Computed values

compound & symmetry & case & functional & remark & result & measured \\
\hline
the aqueous equilibrium [Ru(H2PO4)(H2O)5]²⁺ ⇌ [Ru(HPO4)(H2O)5]⁺ + H⁺ & - & ligand, in any protonation state: phosphate & ωB97M-V/SMD//B3LYP-D4 with 12 explicit outer waters & this method missed its lab check; the method's mean absolute error on like measurements is 1.6 log units & pKa at 25 °C 0.0; standard Gibbs energy of reaction at 25 °C -0.2 kJ/mol & - \\
O2 adsorbed on amorphous HfO2 with 6.7 F per nm² & - & coverage 0.84 per nm², intact & RPBE-D3//r2SCAN+rVV10 & not checked against measurements; one small patch, and a learned potential made the glass; the surface is metastable, as it has a lower form & adsorption energy (negative if bound) -0.15 eV & - \\
the aqueous conversion of [Ru(C6H4O2)2(H2O)2]⁻ (octahedral, doublet, ligand bound by 4 phenolic O) to [Ru(C6H4O2)2]⁻ (square planar, quartet, ligand bound by 4 phenolic O) & - & balanced by liquid water; ligand, in any protonation state: catecholate & r2SCAN-D4/SMD//B3LYP-D4 with no outer waters & not checked against measurements & standard Gibbs energy change at 25 °C 11.0 kJ/mol & - \\
gaseous Nb(NtBu)(OH)3⁺ & - & doublet, cation of: (tert-butylimido)trihydroxoniobium & ωB97X-D3(BJ) & - & Hirshfeld charge on the Nb atom 1.11 e; Hirshfeld charge on the tert-butylimido ligand 0.15 e; least positive Hirshfeld charge on one hydroxo ligand -0.10 e; most positive Hirshfeld charge on one hydroxo ligand -0.08 e; Hirshfeld spin population on the Nb atom 0.06; Hirshfeld spin population on the tert-butylimido ligand 0.86 & - \\
isolated neutral Br–Te atom pair & - & lowest electronic state found, spin-unrestricted & scalar-relativistic r2SCAN & - & net number of unpaired spins (1.3 Å apart) 1; net number of unpaired spins (1.4 Å apart) 1; net number of unpaired spins (1.5 Å apart) 1; net number of unpaired spins (1.6 Å apart) 1; net number of unpaired spins (1.8 Å apart) 1; net number of unpaired spins (2 Å apart) 1 & - \\
amorphous 3:1:1 indium-gallium-zinc oxide & - & O atom (bonded to 2 In, 1 Ga and 1 Zn; 2.49 Å from the defect) at an O vacancy holding two H (charge 0; as two H on metals; the missing O was bonded to 3 In and 1 Ga; nearest metals Ga at 1.8 Å, In at 2.3 Å, In at 2.7 Å, In at 2.7 Å and In at 3.4 Å) & r²SCAN & such values missed their lab check; a learned potential made the glass; the sign means little, as η is near 1 & quadrupole coupling C_Q of ¹⁷O -1.70 MHz; field-gradient asymmetry η 0.99 & - \\
decomposition of chemisorbed or physisorbed AlH2F to surface-bound AlH2 and F on Al/Rh-terminated RhAl(110) & - & - & r2SCAN+rVV10//rev-vdW-DF2 & this method puts whole depositions too far uphill & reaction energy (each species adsorbed separately) 1.36 eV & - \\
thermal ALD of CoAl on Al/Co-terminated CoAl(110) from CoCp2, then Al(N(CH3)2)3, then H2 & - & doses: 10 Pa for 2 s then 100 Pa for 10 s then 100 Pa for 10 s, with 5 s purges & a mean-field microkinetic model on optB88-vdW//rev-vdW-DF2 (worse than guessing on published processes) & this model missed its lab check; the model has no sink for the precursor's carbon, so any that stays limits growth; no growth of CoAl, with solid AlN favoured; that may be false, as this functional puts deposition too far uphill; not yet steady & net Al growth per cycle (100 °C) 0.0091 atoms/nm²; net Co growth per cycle (100 °C) 0.00 atoms/nm² & - \\
beta-Ta2H & - & axes a < b < c & PBEsol & - & lattice constant a 3.377 Å; lattice constant b 4.733 Å; lattice constant c 4.755 Å & a = 3.359, c = 3.398 Å (β, pseudo-cubic cell, gamma 90.5 deg, on the paper's own axes) \\
MoO2Cl2 on Mo(110) with 7.1 preadsorbed CH3 per nm² & - & 1.12 nm² cell & rev-vdW-DF2 & - & net Bader charge on the adsorbate -2.22 e; work function change on adsorption 0.94 eV; highest harmonic wavenumber of the adsorbate 551 cm-1 & - \\
low-density amorphous InGaZnO4 (4.75 g/cm³) & - & O atom (of a hydroxyl; neighbours Ga at 1.92 Å (which has 4 O), In at 2.15 Å (5 O); H at 0.973 Å; 0.97 Å from the defect) at interstitial H (charge +1; as a hydroxyl; nearest metals Ga at 2.6 Å, In at 2.8 Å, Ga at 2.9 Å, Zn at 3.0 Å and Zn at 3.4 Å), 1 eV broadening, energy scale calibrated to ZnO's measured peak & r2SCAN with a full core hole & not checked against measurements; a learned potential made the glass & peak cross-section of the O K-edge absorption (1st of 2 peaks) 1.62 Mb; peak cross-section of the O K-edge absorption (2nd of 2 peaks) 0.46 Mb & - \\
a-SiO2 with an OH site density of 4.1 sites/nm² & - & full inhibitor layer of benzotriazole (bound by benzotriazole + OH* → C6H4N3* + H2O), 1.45 nm² cell, 2.1 molecules per nm² & HSE06-D3(BJ)//r2SCAN+rVV10 & r2SCAN+rVV10 missed its lab check on layers' densities and losses; one patch of a glass that a learned potential made; the full layer is unfavourable at 200 °C and 100 Pa; the slab has a lower form & mean reaction energy per molecule 0.22 eV; reaction energy of putting back the most weakly held molecule 0.31 eV & - \\
the reaction star-C4* → CCC* + C* on Ru/Si-terminated CsCl-type RuSi(110) & - & star-C4: three bare carbon atoms around a fourth & r2SCAN+rVV10//rev-vdW-DF2 & the same calculation in rev-vdW-DF2 missed its lab check & activation barrier from the adsorbed reactant 1.20 eV & - \\
SiCl4 on an initially clean (110) surface of RuAl & - & coverage 1.00 per nm², intact & rev-vdW-DF2 & the same calculation in r2SCAN+rVV10 missed its lab check; at best metastable, as a reacted form is lower in r2SCAN+rVV10 & adsorption energy (negative if bound) -0.74 eV & - \\
gas-phase reaction Zr(OMe)3(OEt) → Zr(OMe)2(OEt) + OMe & - & - & PBE0-D3(BJ) & not checked against measurements & bond dissociation enthalpy at 298 K 447.1 kJ/mol; reaction entropy at 298 K and 1 bar 182 J/(mol K) & - \\
non-crystalline Ga2O3 & - & Ga atom (bonded to 4 O at 1.79 to 1.91 Å), defect-free, quenched sample 1 & HSE06 on r2SCAN geometries & such values missed their lab check; a learned potential made the glass & quadrupole coupling C_Q of ⁷¹Ga 21.6 MHz & - \\
bare Co(0001) & - & bis(ethylcyclopentadienyl)ruthenium adsorbed on a full inhibitor layer of acetylacetone (enol) (bound by Hacac → C5H7O2* + ½ H2; 2.7 per nm²), 1.47 nm² cell & transition-state theory on rev-vdW-DF2//r2SCAN+rVV10 & not checked against measurements; with estimated vibrations & Arrhenius activation energy of molecular desorption (250 °C) 0.55 eV; log10 of the rate constant of molecular desorption in s⁻¹ (150 °C) 11.7; log10 of the rate constant of molecular desorption in s⁻¹ (250 °C) 13.0 & - \\
the gas-phase ion-pair formation e⁻ + GeH3(NH2) → GeH2(NH2)⁺ + H⁻ + e⁻ & - & - & PBE0-D3(BJ)//ωB97X-D3(BJ) & not checked against measurements & thermochemical threshold energy at 0 K 9.59 eV & - \\
YMg4Cu & Cmmm & r2SCAN structure, axes c < a < b & LAK + Boltzmann transport with a constant relaxation time & the same calculation in r2SCAN missed its lab check on Hall coefficients for a constant mean free path; a component's sign depends on the scattering that is assumed; so anisotropic that a polycrystal's value can lie far from the mean & ordinary weak-field Hall coefficient at 295 K (negative if electron-like) (field along a) -0.185 ×10⁻¹⁰ m³/C; ordinary weak-field Hall coefficient at 295 K (negative if electron-like) (field along b) 0.409 ×10⁻¹⁰ m³/C; ordinary weak-field Hall coefficient at 295 K (negative if electron-like) (field along c) -1.55 ×10⁻¹⁰ m³/C; ordinary weak-field Hall coefficient at 295 K (negative if electron-like) (averaged over directions) -0.441 ×10⁻¹⁰ m³/C & - \\
reaction CH3C(O)CHC(CH2)O* → CH3C(CH)O* + CH2CO* on Si-terminated MnP-type RhSi(011) (axes b < a < c) & - & - & harmonic transition-state theory on RPBE//rev-vdW-DF2 & - & log10 of the forward rate constant in s⁻¹ (200 °C) 0.1; log10 of the forward rate constant in s⁻¹ (300 °C) 2.3; log10 of the forward rate constant in s⁻¹ (400 °C) 3.8; log10 of the backward rate constant in s⁻¹ (300 °C, per site at unit coverages) 4.0 & - \\
unsupported orthorhombic GeO2(001) film (α-PbO2 type, Pbcn, 4 cation layers) & - & indexed on a 4.3 × 5.3 × 4.8 Å cell, bare & LDA on r2SCAN+rVV10 geometries & not checked against measurements; it may have no barrier to the lower form; only metastable & surface energy (mean of both faces) 1.88 J/m²; energy relative to the bulk rutile (P42/mnm) phase 763.7 meV per cation; magnitude of the difference between its faces' vacuum levels 0.00 eV & - \\
gas-phase reaction CH3CHCHN(CH3)CH3 → CH3N(CH3)CHCHCH2 + H & - & - & ωB97M(2)//PBE0-D3(BJ) & not checked against measurements & reaction enthalpy at 298 K 356.1 kJ/mol & - \\
Ti3B4 & Immm & (100) top surface, current along [010], single crystal with fully diffuse surfaces & r2SCAN + a Boltzmann size-effect model & not checked against measurements; its bulk resistivity comes from a calculation that missed its lab check & thin-film resistivity at 295 K (5 nm thick) 41.0 μΩ cm; thin-film resistivity at 295 K (10 nm thick) 29.5 μΩ cm; thin-film resistivity at 295 K (20 nm thick) 23.1 μΩ cm & - \\
amorphous indium-zinc oxide (1:2 In:Zn) & - & In atom (bonded to 6 O; 3.61 Å from the defect) at an O vacancy holding two H (charge 0; as two H on metals; the missing O was bonded to 4 In; nearest metals In at 2.3 Å, In at 2.6 Å, In at 2.6 Å, In at 2.8 Å and Zn at 3.0 Å) & r²SCAN & not checked against measurements; a learned potential made the glass; with the core hole its sign may differ & initial-state In 1s binding-energy shift (relative to its element's mean in the defect-free film) -0.39 eV; initial-state In 1s binding-energy shift (relative to the same atom without the defect) -0.27 eV & - \\